Calculated properties

V-Fe compound VFe₃ (Pm-3m), ε_[111] = +1%, uniaxial by DFT (PBEsol) (remark: doubtful) => density of states within about 0.2 eV of the Fermi level 0.955 states/eV per atom, mean Fermi velocity 3.636 10⁵ m/s, spin polarisation near the Fermi level -35.43 %, largest spin moment on one atom 1.107 μB, energy relative to the unstrained cell 1.360 meV/atom, uniaxial stress, positive in tension 4.027 GPa